Calculated properties

compound & space group & system & functional & remark & low-frequency dielectric constant & observed \\
\hline
anatase O$_2$Ti & - & at a pressure of 12 GPa & PBEsol & - & 40 & O2Ti (anatase, I41/amd) at ambient pressure: static permittivity = 30 \\
Ba$_2$Cl$_2$CsP & P$\bar{6}$m2 & - & LDA & doubtful & 13 & - \\
zinc-blende BeSe & F-43m & - & PBE+D3(BJ) & - & 8 & - \\
CsHClF & Ima2 & -1% biaxial strain in the (010) plane & PBEsol & - & 6 & - \\
AlCu$_2$GaS$_4$ & I$\bar{4}$ & - & r2SCAN+D4 & - & 9 & - \\
MgO$_2$Zn & R$\bar{3}$m & - & LDA & - & 15 & - \\
AlGa$_2$P$_3$ & I$\bar{4}$m2 & - & PBE & - & 12 & - \\
defect chalcopyrite Ga$_2$HgS$_4$ & - & under uniaxial strain of +2% in the [001] direction & PBEsol & - & 11 & - \\